Calculated properties

SrTm2O4 in Pnma, (001) surface plane, top layer O, then O and Sr, from the bulk band edges by HSE06 (remark: 4f levels left out) => E_vac − E_VBM 6.31 eV
Cu2HgSiTeS3 in Cm, (010) surface, ending in CuS over HgSiTeS, from the bulk band edges by HSE06 => E_vac − E_VBM 5.97 eV
matlockite-type LaOCl, (103) surface plane, top layer Cl, then LaO, from the bulk band edges by HSE06 => E_vac − E_VBM 7.01 eV
antiferroelectric PbZrO3, (010) surface plane, top layer half a layer of O, then O, from the bulk band edges by HSE06 => E_vac − E_VBM 6.27 eV
SnSe2 in R-3m, (0001) surface, ending in Se over Sn, from the bulk band edges by HSE06 => E_vac − E_VBM 6.48 eV
MgPdO3 in R3c, (10-14) surface plane, top layer half a layer of O, then O and Mg, from the bulk band edges by HSE06 => E_vac − E_VBM 8.03 eV
MgZnSi2P4 in I-4, (110) surface plane, top layer P, then ZnSi, from the bulk band edges by HSE06 => E_vac − E_VBM 6.15 eV
spurrite (Ca5Si2O8(CO3)), (10-1) surface plane, top layer 2 Ca, then CaO2, from the bulk band edges by HSE06 => E_vac − E_VBM 5.74 eV
clinopyroxene CaMgGe2O6, (001) surface plane, top layer O, then O, O and Ge, from the bulk band edges by r²SCAN => E_vac − E_VBM 6.48 eV
Li2B10H10 in P6422, (10-11) surface plane, top layer H (out of BH4), then half a layer of H, B, LiH, BH3 (out of BH4) and B, from the bulk band edges by r²SCAN => E_vac − E_VBM 6.88 eV
CaNi(CO3)2 in R-3, (01-12) surface plane, top layer C, then O, from the bulk band edges by r2SCAN+U => E_vac − E_VBM 7.39 eV
WO(PO4) in Pna21, (100) surface plane, top layer O, then P, from the bulk band edges by r2SCAN+U => E_vac − E_VBM 8.08 eV